Q: What does DFT (r2SCAN) give for Sc2AgSn3 (C2/c)?
A: The Sc 3d contribution to N(EF) in states per eV per Sc atom is 0.78, the Ag 4d contribution to N(EF) in states per eV per Ag atom is 0.097, the Sn 5s contribution to N(EF) in states per eV per Sn atom is 0.052 and the Sn 5p contribution to N(EF) in states per eV per Sn atom is 0.37.